| formula | space group | theory | remark | result |
|---|---|---|---|---|
| RbH (rubidium hydride) | Pm-3m | r2SCAN+rVV10 | - | mh* along the heaviest direction 0.55 m₀; splitting between the top two valence bands at the VBM 3.00 eV; minimum CB to CB+1 separation ΔE_min around the CBM 2.80 eV; minimum VB1–VB2 splitting over states near the VBM 3.00 eV; averaged effective mass of the heavier carrier type (electron or hole) 0.55 m₀; electron–hole mass asymmetry (larger mean mass divided by smaller) 1.34 |
| TlBiS2 | Fd-3m | r2SCAN+rVV10 | - | mh* along the heaviest direction 0.19 m₀; splitting between the top two valence bands at the VBM 0.00 eV; minimum CB to CB+1 separation ΔE_min around the CBM 0.00 eV; minimum VB1–VB2 splitting over states near the VBM 0.00 eV; largest effective mass of either carrier type along any direction 0.19 m₀ |
| ordered Ba0.25Ca0.75Te | P6_3/mmc | r2SCAN+rVV10 | - | mh* along the heaviest direction 0.94 m₀; splitting between the top two valence bands at the VBM 0.21 eV; minimum CB to CB+1 separation ΔE_min around the CBM 0.00 eV; minimum VB1–VB2 splitting over states near the VBM 0.11 eV |
| LiCrSnSe4 (lithium chromium tin selenide) | P2/m | r2SCAN+rVV10 | - | mh* along the heaviest direction 5.26 m₀; splitting between the top two valence bands at the VBM 0.07 eV; minimum CB to CB+1 separation ΔE_min around the CBM 0.97 eV; minimum VB1–VB2 splitting over states near the VBM 0.00 eV |
| K2MnTe2 (potassium manganese telluride) | Ibam | r2SCAN+rVV10 | - | mh* along the heaviest direction 13.21 m₀; splitting between the top two valence bands at the VBM 0.11 eV; minimum CB to CB+1 separation ΔE_min around the CBM 0.01 eV; minimum VB1–VB2 splitting over states near the VBM 0.00 eV |
| GaOBr | Pca2_1 | r2SCAN+rVV10 | - | mh* along the heaviest direction 12.75 m₀; splitting between the top two valence bands at the VBM 0.20 eV; electron effective mass averaged in the layer plane 0.37 m₀ |
| KSb (potassium antimonide) | P2_1/c | r2SCAN+rVV10 | - | mh* along the heaviest direction 8.15 m₀; splitting between the top two valence bands at the VBM 0.13 eV; minimum CB to CB+1 separation ΔE_min around the CBM 0.36 eV; minimum VB1–VB2 splitting over states near the VBM 0.00 eV; averaged effective mass of the heavier carrier type (electron or hole) 2.06 m₀; contrast in directionality between electrons and holes 5.9 |
| La2FeN3 (lanthanum iron nitride) | Immm | r²SCAN | - | mh* along the heaviest direction 2.93 m₀; splitting between the top two valence bands at the VBM 0.23 eV; minimum CB to CB+1 separation ΔE_min around the CBM 0.18 eV; minimum VB1–VB2 splitting over states near the VBM 0.13 eV |
| monoclinic ScOF | - | r²SCAN | or more | mh* along the heaviest direction 50 m₀ |
| TeS | P3221 | r²SCAN | - | mh* along the heaviest direction 0.99 m₀; splitting between the top two valence bands at the VBM 0.87 eV; minimum CB to CB+1 separation ΔE_min around the CBM 0.46 eV; minimum VB1–VB2 splitting over states near the VBM 0.46 eV; valence-band complexity factor 4.8 |
| BaCuInSe3 | Cmcm | r²SCAN | - | mh* along the heaviest direction 4.55 m₀; splitting between the top two valence bands at the VBM 0.11 eV; minimum CB to CB+1 separation ΔE_min around the CBM 1.26 eV; minimum VB1–VB2 splitting over states near the VBM 0.00 eV; splitting between the spin-up and spin-down conduction band minima 0.00 eV; absolute VBM offset between spin channels 0.00 eV |
| Ga4P4Se3S13 | P1 | r2SCAN+rVV10 | - | mh* along the heaviest direction 24.23 m₀; splitting between the top two valence bands at the VBM 0.37 eV; minimum CB to CB+1 separation ΔE_min around the CBM 0.09 eV; minimum VB1–VB2 splitting over states near the VBM 0.25 eV; averaged effective mass of the heavier carrier type (electron or hole) 1.54 m₀; electron–hole mass asymmetry (larger mean mass divided by smaller) 1.37 |